Within RPBE, the coincidence interface of Mo(110) with Ti-terminated TiN(111) (14:13 heterointerface supercell, azimuthal angle 0.8°, misfit strain of 0.2% and -2.7% accommodated in TiN) (remark: the same calculation in r2SCAN missed its lab check; an idealized interface) is found to have a work of adhesion (W_adh) of 4.44 J m-2. Within DFT (r2SCAN), the CsCl-type NiAl(110) / NaCl-type TaN(111) (7 atomic planes, N-terminated) / CsCl-type NiAl(110) junction (layers given from bottom to top, coincidence supercell of 8:11:8 surface cells, strain ≤ 2.4%, close-packed directions rotated by 8° then 8° from one crystal to the next) (remark: this method missed its lab check; an idealized interface; a lower structure may exist) is found to have a Wad between TaN and the overlying NiAl of 1.28 J m-2. Within DFT (PBEsol), the fcc Ir(111)/N-terminated NaCl-type TiN(111) (3 atomic layers)/fcc Ir(111) stack (films in order from the bottom, supercell of 16/13/16 surface cells, strained ≤ 0.5% to match, close-packed rows of each film at 14° then 14° to those of the film below, no misorientation between the two leads) (remark: the same calculation in r2SCAN missed its lab check; an idealized interface) is found to have an adhesion energy per unit area at the upper Ir/TiN interface of 3.01 J m-2. the N-terminated rock-salt TaN(111) / MnP-type NiSi(010) junction (bottom-up sequence, lattice matching 10:3 (surface cells), largest strain 1.7%, in-plane rotation of close-packed rows 7° per successive crystal) was studied in DFT (PBEsol) (remark: the same calculation in r2SCAN missed its lab check; an idealized interface), where its work of adhesion between TaN (bottom) and NiSi (top) equals 1.67 J m-2. the fcc Cu(111) / 1 atomic plane of bcc Ta(110) / fcc Cu(111) junction (listed from the bottom up, matched at 14:10:14 surface cells, strained by up to 2.1%, each crystal's close-packed rows turned from the last one's by 9° then 9°, the two leads aligned) was studied in RPBE (remark: the same calculation in r2SCAN missed its lab check; an idealized interface; a layer is distorted or partly rebuilt; a lower structure may exist), where its work of adhesion between the Ta and the upper Cu equals 3.23 J m-2. Within DFT (PBEsol), the W-terminated WC-type WC(0001) / fcc Ir(111) junction (bottom-up sequence, lattice matching 12:13 (surface cells), largest strain 1.5%, in-plane rotation of close-packed rows 16° per successive crystal) (remark: the same calculation in r2SCAN missed its lab check; an idealized interface) is found to have a W_adh for WC (bottom)/Ir (top) of 6.07 J m-2. the coincidence interface of Al-terminated θ-CuAl2(001) with O-terminated α-quartz SiO2(0001) (3:5 heterointerface supercell, azimuthal angle 15°, misfit strain of 3.5% and -0.4% accommodated in SiO2) was studied in DFT (PBEsol) (remark: the same calculation in r2SCAN missed its lab check; an idealized interface; the partner is strained, as a thick film wouldn't be; a lower structure may exist; the partner has distorted; the bare oxygen-rich face may have a lower form), where its work of adhesion (W_adh) equals 5.45 J m-2 and its ideal work of separation, with no transfer of interfacial atoms between the faces equals 5.44 J m-2. the hcp Ru(0001) / CsCl-type RuSi(110) junction (listed from the bottom up, matched at 15:8 surface cells, strained by up to 0.8%, close-packed rows parallel) was studied in DFT (r2SCAN) (remark: this method missed its lab check; an idealized interface), where its adhesion work of RuSi atop Ru equals 4.06 J m-2. the coincidence interface of C54 TiSi2(001) with Ru(0001) (matched at 1:3 surface cells, rotated by 29.9°, Ru strained by 2% and 1.4%, with a the shortest axis and c the longest) was studied in DFT (r2SCAN) (remark: this method missed its lab check; an idealized interface), where its work of adhesion (W_adh) equals 4.92 J m-2. the hcp Ru(0001) / CsCl-type RuAl(110) junction (listed from the bottom up, matched at 10:5 surface cells, strained by up to 2.5%, close-packed rows parallel) was studied in DFT (r2SCAN) (remark: this method missed its lab check; an idealized interface; it has moments that may be an artifact), where its adhesion work of RuAl atop Ru equals 4.64 J m-2. the CsCl-type IrAl(110) / C11b WSi2(110) junction (bottom-up sequence, lattice matching 11:8 (surface cells), largest strain 1.9%, in-plane rotation of close-packed rows 13° per successive crystal) was studied in DFT (r2SCAN) (remark: this method missed its lab check; an idealized interface), where its work of adhesion between IrAl (bottom) and WSi2 (top) equals 3.01 J m-2. the fcc Cu(111) / L10 TiAl(101) junction (bottom-up sequence, lattice matching 18:7 (surface cells), largest strain 1%, in-plane rotation of close-packed rows 19° per successive crystal) was studied in DFT (r2SCAN) (remark: this method missed its lab check; an idealized interface), where its adhesion work of TiAl atop Cu equals 2.80 J m-2. the fcc Rh(111) / one sheet of 2H-MoS2 / fcc Rh(111) junction (listed from the bottom up, matched at 4:3:4 surface cells, strained by up to 1.3%, each crystal's close-packed rows turned from the last one's by 30° then 30°, the two leads twinned, taking the sheet's zigzag rows) was studied in r²SCAN+rVV10 (remark: the same calculation in r2SCAN missed its lab check; an idealized interface; it has moments that may be an artifact), where its work of adhesion (between the 2H-MoS2 and the upper Rh) equals 1.72 J/m². the interface joining the (111) face of fcc iridium to the (010) face of MnP-type NiSi (bottom-up sequence, lattice matching 13:3 (surface cells), largest strain 2.6%, in-plane rotation of close-packed rows 3° per successive crystal) was studied in DFT (PBEsol) (remark: the same calculation in r2SCAN missed its lab check; an idealized interface), where its adhesion work of NiSi atop Ir equals 4.45 J m-2. Within DFT (r2SCAN), the L12 Al3Sc(111) / 2 atomic planes of rock-salt TiN(001) / L12 Al3Sc(111) junction (bottom layer first, surface-cell ratio 3:10:3, strain ≤ 2.3%, close-packed directions parallel, both leads aligned) (remark: this method missed its lab check; an idealized interface) is found to have a Wad between TiN and the overlying Al3Sc of 1.25 J m-2. Within RPBE, the coincidence interface of Ir(111) with Al-terminated α-Al2O3(0001) (3:1 heterointerface supercell, azimuthal angle 30°, misfit strain of -1.1% and -1.1% accommodated in Al2O3) (remark: the same calculation in r2SCAN missed its lab check; an idealized interface) is found to have a work of adhesion (W_adh) of 0.57 J m-2.